Computed values

According to r2SCAN+U, calcite-type ScBO3 in R-3c has a rigidity modulus of 86 GPa and a Young's modulus E of 222 GPa.

At the r2SCAN level, K2Pt4As2P in No. 119 shows a rigidity modulus of 42 GPa and a Young's modulus E of 112 GPa.

At the r2SCAN level, Fe3Pd8 in No. 139 shows a rigidity modulus of 64 GPa and a Young's modulus E of 171 GPa.

According to r2SCAN, Fe5AlSi4 in No. 12 has a rigidity modulus of 167 GPa and a Young's modulus E of 415 GPa.

At the r2SCAN+rVV10 level, ordered Mg0.5Hg0.5Se0.5S0.5 in No. 156 shows a rigidity modulus of 15 GPa and a Young's modulus E of 42 GPa.

According to r2SCAN, LaPt2Al in No. 62 has a rigidity modulus of 34 GPa and a Young's modulus E of 94 GPa.

At the r2SCAN level, Ti3SnO8 in No. 10 shows a rigidity modulus of 109 GPa and a Young's modulus E of 280 GPa.

At the r2SCAN level, Pt15CuSi8 in No. 119 shows a rigidity modulus of 67 GPa and a Young's modulus E of 183 GPa.

At the r2SCAN+rVV10 level, Y6UO12 in No. 148 shows a rigidity modulus of 64 GPa and a Young's modulus E of 169 GPa.

According to r2SCAN, Ta2Pd3Se8 in No. 55 has a rigidity modulus of 17 GPa and a Young's modulus E of 42 GPa.

At the r2SCAN level, monoclinic TaNi3 shows a rigidity modulus of 97 GPa and a Young's modulus E of 257 GPa.

According to r2SCAN, Sc4Te2Se3 in No. 12 has a rigidity modulus of 39 GPa and a Young's modulus E of 97 GPa.

According to r2SCAN, ZrNbTe4 in No. 12 has a rigidity modulus of 17 GPa and a Young's modulus E of 40 GPa.

At the r2SCAN+rVV10 level, SrAg2SnS4 in I222 shows a rigidity modulus of 17 GPa and a Young's modulus E of 45 GPa.

At the r2SCAN level, raspite (PbWO4) in No. 14 shows a rigidity modulus of 29 GPa and a Young's modulus E of 75 GPa.

At the r2SCAN level, V20GaSi4C7 in Cmm2 shows a rigidity modulus of 171 GPa and a Young's modulus E of 414 GPa.